First-principles data

According to optB88-vdW//rev-vdW-DF2, the reaction Ru(EtCp)(dmpd)* → Ru(CH3C(CH)CHC(CH2)CH3)(EtCp)* + H* on Ru(0001) precovered with 7.5 O per nm² (1.59 nm² cell, dmpd: 2,4-dimethylpentadienyl) (remark: the same calculation in rev-vdW-DF2 missed its lab check on clean surfaces' barriers) has an ETS − EIS, with the adsorbed reactant as initial state of 0.90 eV and a difference in gas-referenced transition-state energy between the covered and clean surfaces (covered − clean) of 0.13 eV. According to r²SCAN+rVV10//rev-vdW-DF2, the reaction Mo(cyclo[CCHCHCHCHCH])* → Mo* + cyclo[CCHCHCHCHCH]* on Mo(321) precovered with 7.2 C per nm² (lateral cell area: 1.11 nm²) (remark: the same calculation in rev-vdW-DF2 missed its lab check on clean surfaces' barriers; the surface itself rearranges; the layer rearranges into a higher form than its reference, and a lower one may exist; the barrier may be far too high, as the path may not begin at the reactant's lowest pose) has an ETS − EIS, with the adsorbed reactant as initial state of 1.47 eV and a reverse barrier height, Eb,rev, from products at infinite separation on the surface of 1.75 eV. At the optB88-vdW//rev-vdW-DF2 level, the reaction Al(CH3)3* → Al(CH3)2* + CH3* on Rh(111) precovered with 3.0 CH3 per nm² (1.01 nm² cell) (remark: the same calculation in rev-vdW-DF2 missed its lab check on clean surfaces' barriers; the layer rearranges into a higher form than its reference, and a lower one may exist; the search may have missed a lower arrangement of the layer; only an estimate, as no saddle converged) shows an ETS − EIS, with the adsorbed reactant as initial state of 0.03 eV, a saddle-point energy with respect to the gaseous reactant of -2.28 eV and a difference in gas-referenced transition-state energy between the covered and clean surfaces (covered − clean) of -0.13 eV.